Calculated properties

amorphous In-Ga-Zn-O (In:Ga:Zn = 1:3:2), O atom (bonded to 2 Ga and 1 Zn; 2.77 Å from the defect) at interstitial H (charge -1; as H on metal; nearest metals Zn at 1.6 Å, Ga at 2.2 Å, Zn at 2.7 Å, Ga at 2.9 Å and In at 3.0 Å) | HSE06 on r2SCAN geometries (remark: such values missed their lab check; a learned potential made the glass; usually not the lowest form at this charge) | oxygen-17 quadrupolar coupling C_Q 4.24 MHz
Ga$_{2}$O$_{3}$ with an amorphous structure, O atom (bonded to 3 Ga at 1.84 to 1.94 Å), defect-free, quenched sample 2 | r2SCAN with semicore states (remark: such values missed their lab check; a learned potential made the glass) | oxygen-17 quadrupolar coupling C_Q 5.35 MHz
amorphous InGaZnO4 (cooled at 3 K/ps), O atom (bonded to 3 In and 1 Zn; 3.47 Å from the defect) at an O vacancy holding one H (charge -1; as H on metal; the missing O was bonded to 1 In, 1 Ga and 2 Zn; nearest metals Ga at 1.7 Å, Zn at 1.9 Å, In at 2.4 Å, Zn at 2.5 Å and Ga at 3.5 Å) | HSE06 on r2SCAN geometries (remark: such values missed their lab check; a learned potential made the glass; it may ionize in a larger cell; metals trap two of the electrons, and in HSE06 such forms are almost never as stable as charge +1) | oxygen-17 quadrupolar coupling C_Q 2.49 MHz
amorphous In-Ga-Zn-O (In:Ga:Zn = 4:1:1), O atom (bonded to 2 In and 2 Ga; 3.60 Å from the defect) at interstitial H (charge +1; as a hydroxyl; nearest metals In at 2.4 Å, In at 2.6 Å, In at 2.7 Å, Zn at 2.7 Å and In at 3.1 Å) | r²SCAN (remark: such values missed their lab check; a learned potential made the glass) | oxygen-17 quadrupolar coupling C_Q 4.08 MHz | η (EFG) 0.64
amorphous In-Ga-Zn-O (In:Ga:Zn = 3:1:1), O atom (bonded to 4 In at 2.12 to 2.35 Å), defect-free, quenched sample 2 | r2SCAN with semicore states (remark: such values missed their lab check; a learned potential made the glass) | oxygen-17 quadrupolar coupling C_Q 1.30 MHz
amorphous In-Ga-Zn-O (In:Ga:Zn = 1:1:2), O atom (bonded to 2 In and 1 Ga; 3.17 Å from the defect) at an O vacancy (charge 0; the missing O was bonded to 1 In, 1 Ga and 2 Zn; nearest metals Zn at 1.8 Å, Ga at 2.1 Å, In at 2.5 Å, Zn at 2.6 Å and Zn at 2.9 Å) | LAK on r2SCAN geometries (remark: such values missed their lab check; a learned potential made the glass) | oxygen-17 quadrupolar coupling C_Q 3.32 MHz
a-In-Ga-O (cation ratio In:Ga = 1:2), O atom (bonded to 3 In and 1 Ga at 1.82 to 2.49 Å), defect-free, quenched sample 1 | LAK on r2SCAN geometries (remark: such values missed their lab check; a learned potential made the glass) | oxygen-17 quadrupolar coupling C_Q -1.43 MHz
amorphous In-Ga-Zn-O (In:Ga:Zn = 2:1:1), O atom (bonded to 1 In and 2 Ga; 2.92 Å from the defect) at interstitial H (charge -1; as H on metal; nearest metals Zn at 1.6 Å, In at 2.1 Å, Ga at 2.7 Å, Zn at 2.8 Å and In at 3.2 Å) | r²SCAN (remark: such values missed their lab check; a learned potential made the glass; usually not the lowest form at this charge) | oxygen-17 quadrupolar coupling C_Q 5.67 MHz | η (EFG) 0.42
amorphous In-Ga-Zn oxide (In:Ga:Zn = 5:1:6), O atom (bonded to 2 In and 2 Zn; 3.94 Å from the defect) at interstitial H (charge -1; as H on metal; nearest metals In at 1.9 Å, Zn at 1.9 Å, Zn at 2.4 Å, In at 2.5 Å and Ga at 3.2 Å) | LAK on r2SCAN geometries (remark: such values missed their lab check; a learned potential made the glass; usually not the lowest form at this charge) | oxygen-17 quadrupolar coupling C_Q -2.84 MHz
amorphous In-Ga-Zn-O (In:Ga:Zn = 3:1:2), O atom (bonded to 2 In and 1 Ga; 2.81 Å from the defect) at an O vacancy (charge 0; the missing O was bonded to 4 In; nearest metals In at 1.7 Å, In at 2.1 Å, In at 2.2 Å, In at 2.4 Å and Ga at 3.4 Å) | r²SCAN (remark: such values missed their lab check; a learned potential made the glass; includes a lasting rearrangement of the glass) | oxygen-17 quadrupolar coupling C_Q 4.18 MHz | η (EFG) 0.67
amorphous In-Ga-Zn-O (In:Ga:Zn = 2:1:3), O atom (bonded to 4 Zn; 3.23 Å from the defect) at an O vacancy holding one H (charge -1; as H on metal; the missing O was bonded to 1 In, 2 Ga and 1 Zn; nearest metals Ga at 1.3 Å, In at 1.7 Å, Zn at 2.7 Å, Ga at 3.1 Å and Zn at 3.3 Å) | HSE06 on r2SCAN geometries (remark: such values missed their lab check; a learned potential made the glass; metals trap two of the electrons, and in HSE06 such forms are almost never as stable as charge +1) | oxygen-17 quadrupolar coupling C_Q 2.57 MHz
amorphous In-Ga-Zn oxide (In:Ga:Zn = 10:1:1), O atom (bonded to 3 In and 1 Zn; 3.72 Å from the defect) at interstitial H (charge +1; as a hydroxyl; nearest metals Ga at 2.4 Å, In at 2.6 Å, In at 2.9 Å, In at 3.1 Å and In at 3.3 Å) | r²SCAN (remark: such values missed their lab check; a learned potential made the glass; includes a lasting rearrangement of the glass) | oxygen-17 quadrupolar coupling C_Q 1.63 MHz | η (EFG) 0.67